Calculated properties

TiCo6Ge3Si3 [P3m1], -1% biaxial strain in the (0001) plane / DFT-PBE / DOS within ~0.4 eV of E$_F$ 0.745 states/eV per atom / DOS spin polarization near E$_F$ -1.19 % / maximum local spin moment 0.281 μB / E(ε) − E(0) 2.591 meV atom⁻¹ / avg. in-plane stress (+ = tension) -3.525 GPa
ZrTi3Si4 [Pmmm] / DFT-PBEsol (remark: without LO-TO splitting) / highest phonon wavenumber at q = 0 (without LO–TO splitting) 388 cm-1
In$_9$Ga$_3$Se$_6$TeS$_5$ [P31m, #157], -2% biaxial strain in the (0001) plane / PBE+D3(BJ) / V/N 26.8 Å³ per atom
ordered PdSe$_{0.5}$Te$_{0.5}$ [P$\bar{6}$m2, #187], +2% biaxial strain in the (11-20) plane / PET-OMAD-S (machine-learned potential) / V/N 19.7 Å³ per atom
KVTeO$_4$ [P6$_3$, #173] / DFT-r2SCAN / maximum local spin moment 1.780 μB
CdHgZn$_2$S$_4$ [P3m1, #156], +2.4% biaxial strain in the (0001) plane / SevenNet-0 (machine-learned potential) (remark: without LO-TO splitting) / highest phonon wavenumber at q = 0 (without LO–TO splitting) 291 cm-1
NbVO5 [Cm], -0.8% biaxial strain in the (001) plane / DFT-PBEsol (remark: without LO-TO splitting) / highest phonon wavenumber at q = 0 (without LO–TO splitting) 976 cm-1
YIn$_4$N$_5$ [Immm, #71] / r2SCAN+rVV10 / direction-averaged hole mass m$_h$ (harmonic mean) 0.535 mₑ